CsHg₂I₅ (#11) by r2SCAN, of the electrons alone, at long wavelengths => birefringence 0.371, refractive index 2.158
MgS (F-43m), carriers: holes, per-atom: 0.1 by r²SCAN (remark: the doped crystal may be unstable) => superconducting temperature with 0.1 holes per atom in r2SCAN 1.9 K, superconducting temperature by anisotropic theory with 0.1 holes per atom in r2SCAN 2.0 K, electron-phonon coupling λ with 0.1 holes per atom in r2SCAN 0.66, logarithmic mean energy of the phonons that couple with 0.1 holes per atom in r2SCAN 6.8 meV
GaLa₂N₃ (#15) by DD-r2SCANH with spin-orbit coupling => calculated band gap 2.84 eV
silver thioarsenate (#31) by a fit to the RPA's screening (on r2SCAN's bands) => inverse range of the screening 1.27 Å⁻¹
CuPd₂Zr (#139) by r²SCAN => net moment 0.00 μB/atom
Co₃GaZr₂ (#194), compare: mixture by RPBE => volume in RPBE 14.75 Å³ per atom, formation energy in RPBE -0.400 eV per atom, largest moment on an atom in RPBE 0.00 μB
Hf₃InN₂ (#194) by r²SCAN => density 12.53 g/cm³, energy above competing phases 27 meV/atom, cohesive energy 6.55 eV/atom, states at Fermi level 0.39 per eV per atom
vanadyl selenite (#14) by r2SCAN+U => density 4.16 g/cm³, energy above competing phases 8 meV/atom
HfTi3N4 (Pm-3m) by r²SCAN => volume 10.1 Å³/atom
gallium niobate (#12) by r²SCAN => lattice thermal conductivity along a at 300 K by the Boltzmann equation in r2SCAN 7.65 W/(m K), lattice thermal conductivity along b at 300 K by the Boltzmann equation in r2SCAN 11.10 W/(m K), lattice thermal conductivity along c at 300 K by the Boltzmann equation in r2SCAN 8.71 W/(m K), free path beyond which half of the heat is carried at 300 K by the Boltzmann equation in r2SCAN 54.2 nm, mean lattice thermal conductivity with one isotope of each element at 300 K by the Boltzmann equation in r2SCAN 9.25 W/(m K), share of the heat-carrying phonons' scattering that is by four-phonon collisions at 300 K by the Boltzmann equation in r2SCAN 5.7 %
CaMg₂Sb₂ (#164) by PBEsol, with HSE06's band energies => momentum relaxation time of holes 38 fs, hole mobility along c, where the crystal is tetragonal, trigonal or hexagonal 340 cm²/(V s), hole mobility from full matrix elements, along the best axis 340 cm²/(V s), size of the Seebeck coefficient with 10¹⁸ holes per cm³, by that model 330 μV/K, holes' density-of-states mass on HSE06's bands 0.32 mₑ, electron mobility in the basal plane, where the crystal is tetragonal, trigonal or hexagonal 180 cm²/(V s)
KNb7O9 (P4/mmm) by r²SCAN => net moment 0.00 μB/atom